Calculated properties

- Zn2SnO4 (P4122) with Hf at 3.1×10²¹ cm⁻³ on 12.5% of Zn sites, periodic array of neutral dopants, site beside 6 O, at the undoped r2SCAN lattice, a competing form, site symmetry 2: DFT (r2SCAN) (remark: not checked against measurements) ΔE relative to the preferred form with site symmetry 1 0.05 eV, mean NN distance dNN of Hf 2.074 angstrom, shortest nearest-neighbour bond length at the hafnium atom 2.008 angstrom, d_max(Hf–NN) 2.126 angstrom, displacement Δr of Hf relative to the host lattice site 0.01 angstrom